{"formula": "LuCo", "sg": "P21/m", "xc": "r2SCAN meta-GGA", "a-axis length [angstrom]": 3.973, "length of lattice vector b [angstrom]": 3.772, "length of lattice vector c [angstrom]": 5.296, "mass density [g cm⁻³]": 10.56, "average nearest-neighbor distance [angstrom]": 2.500, "average distance between Lu and its 7 nearest neighbours [angstrom]": 2.864}
{"formula": "Ti2WPt", "sg": "No. 225", "xc": "HSE06 hybrid DFT", "lowest zone-center optical phonon frequency (negative if imaginary) [cm⁻¹]": 170.0}